First-principles data

- cation-ordered wurtzite Zn3WN4: HSE06+D3 net spin moment 0.0 μB per atom
- Cd4Te3S (R3m): HSE06 hybrid DFT computed lowest direct bandgap 1.06 eV, mass density 5.48 g/cc, energy relative to competing phases 40 meV atom⁻¹